DFT results

formula  system  functional  remark  log₁₀ of the net reaction rate per surface site (s⁻¹) at 150 °C, side reactions ignored  log₁₀ of the net reaction rate per surface site (s⁻¹) at 250 °C, side reactions ignored  log₁₀ of the net reaction rate per surface site (s⁻¹) at 350 °C, side reactions ignored
amorphous HfO2 with 6.7 OH per nm²  reaction HfCl4 → HfCl3* + Cl* at a full inhibitor layer of benzoic acid (bound by PhCOOH + OH* → C7H5O2* + H2O; 5.0 per nm²), less one molecule per cell,, 1.19 nm² cell, gas at 10 Pa  transition-state theory on optB88-vdW//r²SCAN+rVV10  not checked against measurements; from a constrained structure, not a true saddle; one patch of a glass that a learned potential made; the product can fall back, so it assumes a further step that takes 1 s; the top may be a constrained point on the way into the layer; with estimated vibrations  -7.8  -8.9  -9.6